DFT results

1. NaAgF2 (space group P21/m), [100] axis strained uniaxially by +2%: r2SCAN+D3(BJ) energy relative to the unstrained cell 1.108 meV/atom, uniaxial stress, positive in tension 1.329 GPa